First-principles data

Crystal & Space group & System & Method & Remark & Result \\
\hline
zincblende GaP & F-43m & antimony-for-gallium substitution, total magnetic moment 1 μB for q = +1 and 0 μB for q = 0 & HISS & such values missed their lab check & full width at half maximum of the emission band at 0 K for electron capture at charge +1 0.12 eV; PL FWHM (0 K, hole capture, initial charge 0) 0.17 eV \\
clean, distorted cubic TaN(100) surface & - & surface Ta atom (bonded to 4 N, and to Se of the adsorbate; 0.6 Å below the adsorbate-free surface's top heavy atom) beside reacted H2Se (split into HSe (on Ta) and H (on N)), surface coverage 0.65 nm⁻² & r²SCAN on r²SCAN+rVV10 geometries & the thin slab distorts; the surface is metastable, as it has a lower form; other products may be lower & atoms-in-molecules (AIM) charge on Ta in the ground state 1.47 e; Q$_{Bader}$ of Ta (final state, incl. core-hole charge) 0.92 e \\
(CH3)2NNH2(ads) → CH3N(CH2)NH2(ads) + H(ads) on Ru(0001) with 1.3 nm⁻² of preadsorbed 2,3-dimethylbutadiene & - & 1.59 nm² cell, dmbd: 2,3-dimethylbutadiene & optB88-vdW//rev-vdW-DF2 & the same calculation in rev-vdW-DF2 missed its lab check on clean surfaces' barriers & reaction barrier measured from the adsorbed reactant 0.71 eV \\
Ru diffusion along the coincidence interface of Cu(111) with Ta-terminated WC-type TaN(0001) & - & matched at 4:3 surface cells, rotated by 30°, TaN strained by -0.6% and -0.6% & DFT (PBEsol) & the same calculation in r2SCAN missed its lab check; an idealized interface; may depend on the cell's width & segregation energy relative to the most stable site in bulk Cu (negative = favourable) -1.02 eV \\
cubic Mo & Im-3m & Ru-S complex formed by replacing two Mo atoms with one Ru and one S, 108-site supercell, pair separation 2.44 Å, lattice-site separation 2.73 Å, 3 common host neighbors & r2SCAN meta-GGA & - & excess relaxation volume of the pair over the two separated defects combined -0.3 Å3; maximum displacement d$_{max}$ of the host atoms 0.07 angstrom; partial charge on ruthenium from Bader analysis -0.66 e; closest Ru-Mo contact 2.76 angstrom; displacement of Ru from the ideal lattice site 0.09 angstrom; partial charge on sulfur from Bader analysis -0.97 e \\
tetragonal rutile SnO$_2$ & - & complex formed by an antimony-for-tin substitution and an aluminum-for-tin substitution, lowest formation energy configuration for each q & DD-r²SCAN & not checked against measurements & relaxation volume in charge state 0 -10.3 Å3; strain derivative of the formation energy in charge state 0 under tensile biaxial strain in the (001) plane 134 meV/%; slope of defect formation energy vs. axial tensile strain, uniaxial stress in the [100] direction, q = 0 27 meV/% \\
gas-phase dissociative ionization e⁻ + Al(CH2SiMe3)Cl2 → Al(CH2SiMe3)Cl⁺ (rearranged) + Cl + 2 e⁻ & - & - & CCSD(T)//ωB97X-D3(BJ) & not checked against measurements & thermodynamic threshold energy at 0 K 11.42 eV \\
amorphous In-Ga-Zn-O (In:Ga:Zn = 1:4:1) & - & Ga atom (bonded to 4 O; 3.88 Å from the defect) at an O vacancy (charge 0; the missing O was bonded to 1 In, 1 Ga and 2 Zn; nearest metals Zn at 1.7 Å, In at 1.7 Å, Zn at 1.8 Å, Ga at 2.4 Å and Ga at 3.6 Å) & r2SCAN meta-GGA & such values missed their lab check; a learned potential made the glass & ⁷¹Ga NMR quadrupolar coupling parameter C_Q -3.6 MHz; quadrupolar asymmetry parameter η$_Q$ 0.80 \\
a-InZnO (In:Zn = 1:5) & - & O atom (bonded to 1 In and 3 Zn; 2.90 Å from the defect) at an O vacancy (charge 0; the missing O was bonded to 2 In and 2 Zn; nearest metals In at 1.5 Å, Zn at 2.0 Å, In at 2.5 Å, Zn at 2.5 Å and Zn at 3.3 Å) & r2SCAN meta-GGA & such values missed their lab check; a learned potential made the glass; includes a lasting rearrangement of the glass & electric quadrupole coupling constant C_Q of the O-17 nucleus -3.01 MHz; quadrupolar asymmetry parameter η$_Q$ 0.79 \\
PtAl2 & Fm-3m & fluorite-type structure, in uniaxial strain normal to (111), lateral lattice held & r2SCAN meta-GGA & - & tensile stress (true) at 1.2% extension 2.45 GPa; tensile stress (true) at 3% extension 5.80 GPa; tensile stress (true) at 6% extension 10.8 GPa; tensile stress (true) at 9% extension 15.0 GPa; tensile stress (true) at 12% extension 18.3 GPa; tensile stress (true) at 15% extension 20.8 GPa \\
a-GaZnO (Ga:Zn = 1:2) & - & H atom (neighbours Ga at 1.56 Å (which has 3 O); nearest O at 2.47 and 2.56 Å) at an O vacancy with one H 3.8 Å away (charge -1; as H on metal; the missing O was bonded to 2 Ga and 1 Zn; the metals nearest to the vacant site are Zn at 1.7 Å, Ga at 1.8 Å, Zn at 2.1 Å, Zn at 2.4 Å and Zn at 2.8 Å) & LAK on r²SCAN geometries & such values missed their lab check, which had only other elements; a learned potential made the glass; metals trap two of the electrons, and in HSE06 such forms are almost never as stable as charge +1 & ²H quadrupole coupling constant C_Q 0.082 MHz; quadrupolar asymmetry parameter η$_Q$ 0.06 \\
Si(100)-(2×1) with 0.5 ML OH and 0.5 ML H (one of each on every dimer, OH all on one side of the row) & - & band of the Si-O stretch of OH bonded to Si (one mode per cell) at the reacting site after the step O-H* + O-MoO2Cl* → (O)2MoO2* + HCl (earlier: MoO2Cl2 binds at O-H and loses Cl as HCl), 1.2 nm² surface cell & DFT (PBEsol) & not checked against measurements; the product may have lower forms & I$_{IR}$ per cell (E ⊥ surface) 31 km/mol \\